Q: What does PBEsol give for YScSiS (Cmcm)?
A: The energy of formation is -1.55 eV/atom.